{"compound": "a-InGaZnO4 (cooling rate 3 K/ps)", "system": "O atom (bonded to 2 In and 1 Zn; 3.70 Å from the defect) at an O vacancy (charge 0; the missing O was bonded to 2 In and 1 Ga; nearest metals Ga at 1.6 Å, In at 1.8 Å, In at 2.4 Å, Ga at 3.3 Å and Zn at 3.4 Å)", "method": "HSE06 on r2SCAN geometries", "remark": "such values missed their lab check; a learned potential made the glass", "quadrupole coupling C_Q of ¹⁷O [MHz]": 4.89}
{"compound": "amorphous In2O3", "system": "O atom (bonded to 4 In; 3.70 Å from the defect) at an O vacancy (charge 0; the missing O was bonded to 3 In; nearest metals In at 1.8 Å, In at 1.8 Å, In at 2.5 Å, In at 3.4 Å and In at 3.7 Å)", "method": "HSE06 on r2SCAN geometries", "remark": "such values missed their lab check; a learned potential made the glass; the sign means little, as η is near 1", "quadrupole coupling C_Q of ¹⁷O [MHz]": 2.05}
{"compound": "amorphous In-Ga oxide (In:Ga = 1:1)", "system": "O atom (bonded to 1 In and 2 Ga; to 2 In and 2 Ga without the defect; 3.54 Å from the defect) at an O vacancy holding two H (charge 0; as two H on metals; the missing O was bonded to 1 In and 2 Ga; nearest metals Ga at 1.8 Å, In at 2.1 Å, Ga at 2.9 Å, Ga at 3.0 Å and Ga at 3.3 Å)", "method": "LAK on r2SCAN geometries", "remark": "such values missed their lab check; a learned potential made the glass; includes a lasting rearrangement of the glass", "quadrupole coupling C_Q of ¹⁷O [MHz]": 4.30}
{"compound": "amorphous In-Ga oxide (In:Ga = 3:1)", "system": "O atom (bonded to 2 In and 2 Ga; to 2 In and 1 Ga without the defect; 2.37 Å from the defect) at interstitial H (charge -1; as H on metal; nearest metals In at 1.8 Å, In at 1.9 Å, Ga at 2.8 Å, Ga at 3.0 Å and Ga at 3.7 Å)", "method": "HSE06 on r2SCAN geometries", "remark": "such values missed their lab check; a learned potential made the glass; usually not the lowest form at this charge", "quadrupole coupling C_Q of ¹⁷O [MHz]": -1.44}
{"compound": "amorphous indium gallium zinc oxide with an atomic ratio of In:Ga:Zn = 2:1:1", "system": "O atom (bonded to 2 In and 1 Zn at 1.88 to 2.09 Å), defect-free, melt-quenched sample 7", "method": "HSE06 on r2SCAN geometries", "remark": "such values missed their lab check; a learned potential made the glass", "quadrupole coupling C_Q of ¹⁷O [MHz]": 3.83}
{"compound": "amorphous indium gallium zinc oxide with an atomic ratio of In:Ga:Zn = 3:2:1", "system": "O atom (bonded to 3 In; to 3 In and 1 Ga without the defect; 3.53 Å from the defect) at interstitial H (charge -1; as a hydroxyl; nearest metals In at 2.6 Å, In at 2.7 Å, In at 2.9 Å, In at 2.9 Å and Ga at 3.2 Å)", "method": "HSE06 on r2SCAN geometries", "remark": "such values missed their lab check; a learned potential made the glass; it may ionize in a larger cell; metals trap two of the electrons, and in HSE06 such forms are almost never as stable as charge +1", "quadrupole coupling C_Q of ¹⁷O [MHz]": -3.65}
{"compound": "amorphous indium gallium zinc oxide with an atomic ratio of In:Ga:Zn = 1:1:4", "system": "O atom (bonded to 1 Ga and 2 Zn at 1.81 to 1.95 Å), defect-free, melt-quenched sample 4", "method": "HSE06 on r2SCAN geometries", "remark": "such values missed their lab check; a learned potential made the glass", "quadrupole coupling C_Q of ¹⁷O [MHz]": 5.41}
{"compound": "a-Ga2O3", "system": "O atom (bonded to 3 Ga; 2.66 Å from the defect) (the lower in coupling of 2 such) at an O vacancy holding one H (charge +1; as H on metal; the missing O was bonded to 3 Ga; nearest metals Ga at 1.7 Å, Ga at 1.9 Å, Ga at 2.5 Å, Ga at 3.1 Å and Ga at 3.5 Å)", "method": "HSE06 on r2SCAN geometries", "remark": "such values missed their lab check; a learned potential made the glass", "quadrupole coupling C_Q of ¹⁷O [MHz]": 3.71}
{"compound": "amorphous indium gallium zinc oxide with an atomic ratio of In:Ga:Zn = 4:2:3", "system": "O atom (bonded to 1 In, 1 Ga and 2 Zn; 3.77 Å from the defect) at interstitial H (charge +1; as a hydroxyl; nearest metals Zn at 2.3 Å, Zn at 2.4 Å, Zn at 2.4 Å, In at 2.5 Å and Ga at 3.0 Å)", "method": "LAK on r2SCAN geometries", "remark": "such values missed their lab check; a learned potential made the glass", "quadrupole coupling C_Q of ¹⁷O [MHz]": -2.17}
{"compound": "amorphous In-Ga-Zn oxide (In:Ga:Zn = 5:1:6)", "system": "O atom (bonded to 1 In and 2 Zn; 3.87 Å from the defect) at interstitial H (charge +1; as a hydroxyl; nearest metals Zn at 2.2 Å, Zn at 2.3 Å, Zn at 2.4 Å, In at 2.8 Å and In at 2.9 Å)", "method": "LAK on r2SCAN geometries", "remark": "such values missed their lab check; a learned potential made the glass", "quadrupole coupling C_Q of ¹⁷O [MHz]": -2.10}
{"compound": "amorphous In-Ga-O with In:Ga = 1:2", "system": "O atom (bonded to 2 In and 1 Ga; 3.11 Å from the defect) at an O vacancy holding one H (charge +1; as H on metal; the missing O was bonded to 4 In; nearest metals In at 2.1 Å, In at 2.2 Å, In at 2.3 Å, Ga at 3.3 Å and In at 3.6 Å)", "method": "LAK on r2SCAN geometries", "remark": "such values missed their lab check; a learned potential made the glass", "quadrupole coupling C_Q of ¹⁷O [MHz]": 5.51}
{"compound": "amorphous In-Ga-Zn oxide (In:Ga:Zn = 10:1:1)", "system": "O atom (bonded to 4 In; 2.81 Å from the defect) at interstitial H (charge -1; as H on metal; nearest metals In at 1.7 Å, In at 2.2 Å, Zn at 2.3 Å, Zn at 3.4 Å and In at 3.5 Å)", "method": "r2SCAN", "remark": "such values missed their lab check; a learned potential made the glass; usually not the lowest form at this charge; includes a lasting rearrangement of the glass", "quadrupole coupling C_Q of ¹⁷O [MHz]": 2.26, "field-gradient asymmetry η": 0.83}
{"compound": "amorphous indium gallium zinc oxide with an atomic ratio of In:Ga:Zn = 2:3:1", "system": "O atom (bonded to 3 Ga and 1 Zn; 3.24 Å from the defect) at interstitial H (charge +1; as a hydroxyl; nearest metals Ga at 2.4 Å, In at 2.4 Å, Zn at 2.5 Å, Ga at 2.6 Å and Ga at 2.9 Å)", "method": "LAK on r2SCAN geometries", "remark": "such values missed their lab check; a learned potential made the glass", "quadrupole coupling C_Q of ¹⁷O [MHz]": 2.36}
{"compound": "amorphous In-Ga-Zn oxide (In:Ga:Zn = 1:4:1)", "system": "O atom (bonded to 1 In and 2 Ga; 3.75 Å from the defect) at interstitial H (charge -1; as H on metal; nearest metals In at 1.9 Å, In at 2.0 Å, Zn at 2.8 Å, In at 2.9 Å and Ga at 3.2 Å)", "method": "r2SCAN", "remark": "such values missed their lab check; a learned potential made the glass; usually not the lowest form at this charge", "quadrupole coupling C_Q of ¹⁷O [MHz]": 4.95, "field-gradient asymmetry η": 0.63}
{"compound": "amorphous indium gallium zinc oxide with an atomic ratio of In:Ga:Zn = 1:3:6", "system": "O atom (bonded to 4 Zn at 1.93 to 2.13 Å), defect-free, melt-quenched sample 2", "method": "LAK on r2SCAN geometries", "remark": "such values missed their lab check; a learned potential made the glass", "quadrupole coupling C_Q of ¹⁷O [MHz]": 2.47}
{"compound": "amorphous In-Zn oxide (In:Zn = 1:3)", "system": "O atom (bonded to 1 In and 3 Zn; 3.01 Å from the defect) at an O vacancy holding two H (charge +2; as one H on metal and a hydroxyl; the missing O was bonded to 2 In and 2 Zn; nearest metals Zn at 1.8 Å, Zn at 2.3 Å, In at 2.5 Å, In at 2.6 Å and Zn at 2.8 Å)", "method": "HSE06 on r2SCAN geometries", "remark": "such values missed their lab check; a learned potential made the glass; the sign means little, as η is near 1", "quadrupole coupling C_Q of ¹⁷O [MHz]": -2.21}